Within HSE06, copper indium iron sulfide (Cu3In2FeS6) (C2) (remark: not the ground state; doubtful: it includes the strain energy of another functional's geometry) is found to have an energy of mixing from CuInS2 and CuFeS2 in the P-4m2 structure of -183.7 meV/atom.